First-principles data

At the HSE06 on r2SCAN geometries level, InP:Si (F-43m, N_Si = 6.1×10²⁰ cm⁻³, 3.12% of In sites) (neutral dopant repeated periodically, cell clamped at the dopant-free r2SCAN+rVV10 lattice, SO coupling ignored) (remark: this method missed its lab check) shows a computed change in the band gap on doping (between the host-like band edges) of -0.098 eV.